| crystal | space group | case | functional | upper cut-off frequency enclosing 50% of the integrated spectral thermal conductivity κ(ω) [cm^-1] | upper cut-off frequency enclosing 90% of the integrated spectral thermal conductivity κ(ω) [cm^-1] |
|---|---|---|---|---|---|
| monoclinic ZnSnSbP | Cc | temperature: 300 K | r²SCAN+rVV10 | 41 | 80 |
| orthorhombic Sr2Cu2O5 | Pbam | temperature: 300 K | r2SCAN | 71 | 188 |
| tetragonal MgInCrO4 | P4122 | temperature: 600 K | r²SCAN+U | 71 | 218 |
| orthorhombic ScAlN2 | Pmc21 | temperature: 300 K | r2SCAN | 132 | 303 |
| delafossite SmCuO2 | - | temperature: 600 K | r2SCAN | 42 | 145 |
| CdI2-type tin(IV) selenide | - | temperature: 300 K | r²SCAN+rVV10 | 53 | 117 |
| monoclinic Ba2ZnSbP | P21/m | temperature: 300 K | r²SCAN+rVV10 | 39 | 92 |
| trigonal Mn2PS6 | P-31m | temperature: 300 K | r²SCAN+rVV10 | 100 | 209 |